Computed values

[DD-PBE0] strontium calcium hafnium oxide SrCaHf2O6 (Imm2): calculated energy band gap = 6.4 eV
[DFT (PBEsol)] CaBiAsO6 (P312): formation enthalpy = -1.6 eV atom⁻¹
[DFT (r2SCAN)] KBaYWO6 (F-43m): formation enthalpy = -3.0 eV atom⁻¹
[DFT (PBEsol)] Nb2Pd (P4/nmm): average volume per atom = 17 Å^3/atom
[DFT (r2SCAN)] Al6SbAs5 (Cm), on the lattice of Ga6SbAs5: softest optical mode frequency at q = 0 (negative if unstable) = 50.88 cm⁻¹
[HISS] Rb4MgP2 (R-3m): calculated energy band gap = 1.2 eV
[r2SCAN+rVV10] Sr2MnZnO2S2 (Cm): electron effective mass = 0.29 mₑ
[rVV10] HfMoS2Te2 (P-6m2) (remark: without LO-TO splitting): top zone-centre optical mode = 357 cm⁻¹
[r2SCAN+SOC] scandium hafnium vanadium oxide Sc2HfVO (P4/mmm) (remark: not the ground state): mean density of states in a window of roughly ±0.2 eV centred on EF = 0.747 states/eV per atom, highest spin magnetic moment among all atomic sites = 2.048 Bohr magnetons, largest orbital moment magnitude on any atom = 0.100 Bohr magnetons
[DFT (PBEsol)] Si7C (P-4m2) (remark: without LO-TO splitting): top zone-centre optical mode = 568 cm⁻¹
[hybrid DFT (HSE06)] Ga2Al2As3P (R3m): calculated direct band gap = 1.958 eV
[DFT (PBEsol)] Bi2Te2O7 (C2/m), -1% uniaxial strain along [100]: calculated energy band gap = 2.4 eV
[DFT-LDA] titanium vanadium carbide TiVC2 (P63/mmc): mean density of states in a window of roughly ±0.2 eV centred on EF = 0.687 states/eV per atom
[GAM] lanthanum lutetium yttrium oxide LaLuY2O6 (Pm): one-third of the trace of the high-frequency dielectric tensor = 4.412, zero-frequency electronic refractive index (directional average) = 2.100
[RS-DDH] Na2ScSbS4 (P2/m): calculated direct band gap = 2.388 eV
[SevenNet-l3i5 (machine-learned potential)] HgMnPd (P4/nmm) (remark: not the ground state; doubtful: it relaxed to a cell whose proportions differ from the given one's by over 8%): elastic stiffness constant C44 = 25.79 GPa, ν (Hill average) = 0.399, polycrystalline longitudinal sound velocity = 4.359 km s⁻¹, aggregate shear-wave velocity VS = 1.787 km s⁻¹, θD from elastic constants = 237.4 K
[DFT (PBEsol)] La-In-Ga-Al compound LaInGaAl2 (Cmcm): compression modulus = 71 GPa
[DFT (PBEsol)] TiSiO4 (Cmmm), at 15 GPa: average volume per atom = 9 Å^3/atom
[hybrid DFT (HSE06)] beryllium gallium aluminum telluride BeGaAlTe4 (I-4), -0.8% biaxial strain in the (001) plane: average volume per atom = 29 Å^3/atom
[MACE-MPA-0 (machine-learned potential)] CuPt-ordered InGaP2 (R3m): formation enthalpy = -0.3 eV atom⁻¹
[DFT (PBEsol)] ZnInAsS (R3m): formation enthalpy = -0.4 eV atom⁻¹
[DFT (r2SCAN)] LiGaS2 (I-42d), on the lattice of LiInS2: low-frequency dielectric constant = 9
[hybrid DFT (HSE06)] KIrS2 (R3m): formation enthalpy = -0.9 eV atom⁻¹
[TM] platinum indium germanide Pt5InGe (P4/mmm): formation enthalpy = -0.4 eV atom⁻¹